Calculated properties

- CaMn2AsO4 (C2): HSE06 hybrid DFT calculated smallest valence-to-conduction band separation at the same k-point 2.47 eV
- Na2Ti6O13 (C2/m), on the r2SCAN structure: evGW0 calculated smallest valence-to-conduction band separation at the same k-point 5.17 eV [experimental value: band gap 3.5 eV (powder)]
- orthorhombic Cu2CdGeS4, on the r2SCAN structure: G0W0@PBE calculated smallest valence-to-conduction band separation at the same k-point 1.54 eV [experimental value: band gap 2.05 eV (orthorhombic)]
- Ba2NbO4 (P21/c): HSE06 hybrid DFT calculated smallest valence-to-conduction band separation at the same k-point 1.36 eV